Simulation summary

- α-Al2O3 (space group R-3c), Mn on Al's site, in its lowest form at each charge: HSE06 (remark: the supercell may bias an open shell's anisotropy; not checked against measurements) strain derivative of the formation energy in charge state 0 under tensile biaxial strain in the (001) plane -106 meV/%, rate of change of the formation energy with uniaxial-stress tensile strain along [100], q = 0, lowest value over orientations -60 meV/%, strain derivative of the defect formation energy for uniaxial stress along [100] (tensile strain positive), charge state 0, maximum over defect orientations -8 meV/%
- gallium–yttrium neutral-atom pair in isolation, lowest state found, referenced to the free atoms: scalar-relativistic LDA (remark: not checked against measurements) E_int at R = 1.3 Å 38.52 eV, E_int at R = 1.4 Å 25.28 eV, E_int at R = 1.5 Å 16.54 eV, E_int at R = 1.6 Å 10.72 eV, E_int at R = 1.8 Å 4.157 eV, E_int at R = 2 Å 0.879 eV
- Rh (space group Fm-3m, No. 225), free-standing wire, 0.56 nm across and running along [111],, 12 atoms per unit cell, T = 300 K, transport along the wire axis: r2SCAN (remark: not checked against measurements; a lower magnetic state may have been missed; magnetic here, unlike the bulk, perhaps spuriously; another spin state competes) ballistic conductance 2.96 G₀, area-specific ballistic conductance G_bal/A 0.915 ×10¹⁵ S/m², ballistic conductance per area normalized to the bulk value 0.414, conductivity ratio σ/σ_bulk assuming equal, constant relaxation times 0.316, majority-spin fraction of the ballistic conductance 34 %
- NbC (space group Fm-3m, No. 225), vacancy-mediated migration of W, substitutional on the Nb site, paired with V_Nb: HSE06 on r2SCAN geometries (remark: not checked against measurements; a hybrid on so coarse a k-mesh is unreliable in a metal; activation energies built on it missed their lab check) Em (3D) 4.61 eV
- polar orthorhombic (Pca21) ZrO₂ with N on 3.12% of the anion sites and compensating vacancies on 1.56% of the O sites, monodomain (001) film under +2% biaxial epitaxial strain, Zr₃₂O₆₁N₂ cell, long axis along 1, polarization (relative to fluorite) along 3: LDA (remark: not checked against measurements) piezoelectric modulus e33 -1.94 C/m², piezoelectric modulus e31 -1.86 C/m², piezoelectric modulus e32 -1.66 C/m², piezoelectric modulus e15 -0.36 C/m², piezoelectric modulus e24 0.60 C/m²
- tetragonal (P42/nmc) HfO2 with Ca on 3.12% of the cation sites and compensating vacancies on 1.56% of the O sites, clamped to the polar phase's (111) plane at 0% biaxial strain, in its own lowest orientation, one quasi-random Hf31CaO63 cell: HSE06 on r2SCAN+rVV10 geometries (remark: not checked against measurements; the tetragonal cell is distorted, and is tetragonal only on average) calculated bandgap (counting any defect levels) 5.80 eV
- β-Ga₂O₃ (space group C2/m, No. 12), In-for-Ga substitution next to a H interstitial defect, charge +1, at a 6-fold site of Ga, C1 symmetry, atom: the defect's H, with 1 O as neighbours: r2SCAN largest principal self-force constant with all other atoms frozen 34.1 eV/Å², on-site IFC (intermediate axis, other atoms fixed) 5.27 eV/Å², on-site force constant along the softest direction (all other atoms fixed) 2.23 eV/Å², EZP(H) − EZP(D) in the harmonic approximation 88 meV
- amorphous phase of Si₄O₅N₂, one N2 molecule, min.-energy site, 1 cell, d(center–nearest atom) = 2.75 Å in pristine glass, min. contact d(N···O) = 2.72 Å: r2SCAN on r2SCAN+rVV10 geometries (remark: not checked against measurements; a learned potential made the glass) E_sol (vs. free gas, < 0 if bound) 0.19 eV
- InGaZnO₄ (space group P2/m, No. 10), W-for-In substitution next to an In-site vacancy, Ga and Zn ordered in rows, charge +1, spin 1/2, on the In site with 6 O at a mean 2.19 Å and the In site with 6 O at a mean 2.19 Å, about C1 symmetry, nucleus: Ga with 5 O at 1.87 to 2.16 Å, 4.78 Å from the atom with the most spin: DD-PBE0 on HSE06 geometries ⁶⁹Ga quadrupole coupling constant 7.81 MHz, local spin population from Voronoi analysis 0.000 electrons
- interstitial Y in a-SiN:H with 20 at.% H, +1 charge state, Fermi level at the middle of the gap, averaged over supercells using the most stable site in each: r2SCAN+rVV10 on r2SCAN geometries (remark: not checked against measurements; the glass is a bond-switching model) dissolution energy relative to bulk Y -2.48 eV, formation energy with μ_Y set to the energy of an isolated Y atom -6.82 eV
- zinc-blende GaP (space group F-43m), vacancy of Ga next to a vacancy of P, charge -3, spin 1/2, about Cs symmetry, nucleus: P with 4 Ga at 2.34 to 2.42 Å, 5.77 Å from the atom with the most spin, mean of 2 alike: HSE06 local spin population from Voronoi analysis 0.034 electrons, site-projected net spin of s character (PAW sphere) 0.006 electrons, Np↑ − Np↓ in the atom's PAW sphere 0.015 electrons, Nd↑ − Nd↓ in the atom's PAW sphere 0.001 electrons
- F-terminated amorphous HfO₂ (6.7 F nm⁻²), aniline adsorbed, 1.19 nm² slab cell, gas phase at 10 Pa: transition-state theory on HSE06-D3(BJ)//r2SCAN+rVV10 (remark: not checked against measurements; includes a rearrangement of the surface; one patch of a glass that a learned potential made; the slab has a lower form) log10(θ) at adsorption-desorption equilibrium for the intact molecule, 250 °C, reactions ignored 0.0
- α-cristobalite SiO₂(101) surface with 4.9 single silanol groups per nm², Cl atom (bonded to Al) of intact adsorbed AlCl3, θ = 0.61 nm⁻²: r2SCAN ΔSCF on r2SCAN+rVV10 geometries (remark: its lab check passed, but had no case like this) EB(Cl 2p3/2) (adsorbate-free surface E_vac = 0, calibrated to one experimental line) 204.75 eV
- O adsorbed on Al/Rh-terminated RhAl(110), 8 O adatoms per cell (10.6 nm⁻²), the most weakly bound one in its preferred site while the rest remain adsorbed: rev-vdW-DF2 (remark: the layer reconstructs the surface, and other reconstructions may be lower) maximum displacement of a substrate atom due to all O atoms in the supercell 1.41 Å, total host strain energy E_strain from all O atoms in the cell 9.08 eV
- TiSi2 (space group Fddd), dissolved Rh, rich limits set by the pure elements or spontaneous vacancies, ignoring other compounds: r2SCAN (remark: not checked against measurements) Ti-rich equilibrium activation enthalpy of interstitial diffusion, with its most stable site as the zero of energy 2.37 eV, Si-rich equilibrium activation enthalpy of interstitial diffusion, with its most stable site as the zero of energy 3.42 eV
- free-standing ZrO₂ slab (parent phase: tetragonal P42/nmc, orientation: (101), cation layers: 6), indexed on a 3.6 × 3.6 × 5.2 Å cell, bare, doped with 1 La for Zr and 1 interstitial H per 45 Å² cell, dopants in the outermost cation layer: one-shot HSE06 on r2SCAN+rVV10 orbitals and geometries (remark: not checked against measurements) ΔE_sol (host + hexagonal La₂O₃ + H₂O → doped host + monoclinic ZrO₂) -2.236 eV per La
- Ru(0001) with a quarter monolayer of atomic oxygen adsorbed at hcp hollows in a (2×2) arrangement, surface Ru atom (bonded to 9 Ru, and to 2 C of the adsorbate; 1.1 Å below the adsorbate-free surface's top heavy atom) beside intact adsorbed C2H4, θ = 0.99 nm⁻²: r2SCAN ΔSCF on r2SCAN+rVV10 geometries Fermi-referenced Ru 3d5/2 XPS binding energy calibrated to a single measured peak 279.62 eV, binding energy offset of the ruthenium 3d5/2 photoemission peak from the substrate's own peak -0.38 eV, initial-state component of the Ru 3d5/2 binding energy shift with respect to the substrate line -0.40 eV, screening component of the substrate-referenced ruthenium 3d5/2 binding-energy shift 0.02 eV
- a Si dangling bond (backed by two N and one O) with As in place of the Si near the interface of SiO2 on Si3N4, 0.7 Å into the amorphous Si3N4 from interface 2: HSE06 (remark: one site in one model; not checked against measurements) passivation reaction energy (negative if exothermic) exchanging atoms with grey As and Si (Fermi level at mid-gap of amorphous Si3N4) 1.03 eV
- ordered Ge₀.₂₅Si₀.₇₅ (space group P-4m2, No. 115), F-for-Ge substitution, atomically ordered alloy: HSE06 (remark: this method missed its lab check on levels) no-phonon line energy for electron trapping by the defect in charge state +1 0.63 eV
- perovskite (SrTiO₃)_8 cell with Ga occupying 1 and Ta occupying 1 of the Ti positions, lowest arrangement found, stress-free, space group R3, pseudocubic axes a ≤ b ≤ c: r2SCAN+rVV10 (remark: not checked against measurements) length of lattice vector a 3.908 Å, unit cell parameter b 3.908 Å, unit-cell edge length c 3.908 Å, V/f.u. 59.66 Å3, mean metal–anion–metal bridging angle between octahedra 170.6 deg, largest cell-angle deviation Δθ_max from 90° 0.1 deg
- monoclinic ZrO2 (space group P21/c), Hg on Zr's site, in its lowest form at each charge: r2SCAN (remark: not checked against measurements) relaxation volume (charge state -2, electron reservoir at the VBM) 10.2 Å3, relaxation volume ΔV_rel of the -2 charge state, Fermi energy at the conduction band edge 10.0 Å3, gradient of formation energy against tensile biaxial strain, (001) plane, charge -2, p-type limit (EF at VBM) -225 meV/%, dE_f/dε (uniaxial stress ∥ [100], tensile ε > 0, q = -2, EF = E_VBM) -111 meV/%
- GeF(NH₂)₂⁺ + NH₂ + 2e⁻ channel in electron ionization of gas-phase GeF(NH₂)₃: PBE0-D3(BJ)//ωB97X-D3(BJ) (remark: not checked against measurements) thermochemical reaction threshold ΔE(0 K) 10.78 eV
- amorphous oxide of In and Ga in the atomic ratio 1:2, In atom (bonded to 5 O; 3.86 Å from the defect) at an O vacancy (charge 0; the missing O was bonded to 4 In; nearest metals In at 1.9 Å, In at 2.1 Å, In at 2.2 Å, Ga at 3.3 Å and In at 3.6 Å): r2SCAN (remark: such values missed their lab check, which had only other elements; a learned potential made the glass) C_Q(¹¹⁵In) -161 MHz, ηQ 0.75
- gas-phase reaction MoH2Cp2 + Si(OH)(OSiH3)3 → MoHCp2(OH) + SiH(OSiH3)3, second reactant: a molecular model of a lone silanol; surface modeled: silica: PW6B95-D3(BJ)//ωB97X-D3(BJ) (remark: not checked against measurements) molar reaction enthalpy ΔrH at T = 298 K 140.3 kJ/mol
- amorphous oxide with a metal composition of In:Ga:Zn = 3:2:1, O atom (bonded to 2 In and 1 Ga; 3.81 Å from the defect) at an O vacancy holding one H (charge -1; as H on metal; the missing O was bonded to 2 In, 1 Ga and 1 Zn; nearest metals Ga at 2.1 Å, In at 2.1 Å, Zn at 2.4 Å, In at 2.5 Å and In at 3.6 Å): LAK on r2SCAN geometries (remark: such values missed their lab check; a learned potential made the glass; metals trap two of the electrons, and in HSE06 such forms are almost never as stable as charge +1; includes a lasting rearrangement of the glass) ¹⁷O quadrupole coupling constant (C_Q) 5.11 MHz
- palladium–platinum neutral-atom pair in isolation, lowest state found, referenced to the free atoms: scalar-relativistic Hartree-Fock (remark: not checked against measurements; lacks spin-orbit coupling, which matters here) E_int at R = 1.8 Å 7.463 eV, E_int at R = 2 Å 2.658 eV, E_int at R = 2.2 Å 0.434 eV
- thermal ALD of molybdenum on Mo(110) with MoF₆ as the precursor, followed by NH₃ and then H₂, doses: 10 Pa for 2 s then 100 Pa for 10 s then 100 Pa for 10 s, with 5 s purges: a mean-field microkinetic model on RPBE//rev-vdW-DF2 (worse than guessing on published processes) (remark: this model missed its lab check; no growth of Mo; that may be false, as this functional puts deposition too far uphill) net Mo growth per cycle at 100 °C 0.00 atoms/nm², net Mo growth per cycle at 200 °C 0.13 atoms/nm²
- H at an interstitial site in amorphous In-Ga-Zn oxide (In:Ga:Zn = 2:1:2 at. ratio), sample #7, 161 atoms: HSE06 + transition-state theory with r2SCAN prefactors (remark: a learned potential made the glass; the activation energy is too high, to judge by measurements) log10(D [cm²/s]) (q = +1, T = 100 °C) -19.5, log10(D [cm²/s]) (q = +1, T = 200 °C) -15.5, log10(D [cm²/s]) (q = +1, T = 300 °C) -12.9, log10(D [cm²/s]) (q = +1, T = 400 °C) -11.1
- rubidium–tin neutral-atom pair in isolation, classical trajectories on the repulsive branch of the lowest potential curve found, Rb impinging on stationary Sn, laboratory impact energy: scalar-relativistic r2SCAN (remark: not checked against measurements) elastic stopping cross section at 172 eV 449 eV Å², elastic stopping cross section at 516 eV 822 eV Å², elastic stopping cross section at 1720 eV 1520 eV Å², elastic stopping cross section at 5160 eV 2380 eV Å²
- zinc blende Ge₀.₅Si₀.₅, Ir-for-Ge substitution, Δμi = 0 for all elements, relative to the elemental phases: r2SCAN with HSE06 band edges (remark: not checked against measurements) midgap formation energy 0.27 eV, stable charge state q at midgap EF 0.00 e
- amorphous oxide with a metal composition of In:Ga:Zn = 3:1:2, In atom (with a share of the trapped electrons; neighbours O at 2.13, 2.13, 2.22, 2.52 and 2.63 Å; nearest metal In at 3.15 Å; 1.77 Å from the defect) at an O vacancy (charge 0; the missing O was bonded to 3 In; nearest metals In at 1.8 Å, In at 1.8 Å, In at 2.1 Å, Ga at 3.6 Å and Zn at 3.7 Å): r2SCAN (remark: a learned potential made the glass) ns(defect) − ns(no defect) within the same atom's sphere 0.09
- gaseous Fe(PF3)2, name: bis(trifluorophosphine)iron: binary-encounter-Bethe (BEB) theory on Hartree-Fock orbitals with an ωB97M-V threshold (remark: not checked against measurements; Hartree-Fock's electronic state may differ from DFT's) total electron-impact ionization cross section at 8 eV 0.0730 Å², total electron-impact ionization cross section at 10 eV 0.471 Å², total electron-impact ionization cross section at 12 eV 0.853 Å², total electron-impact ionization cross section at 15 eV 1.46 Å², total electron-impact ionization cross section at 20 eV 2.71 Å², total electron-impact ionization cross section at 30 eV 6.51 Å²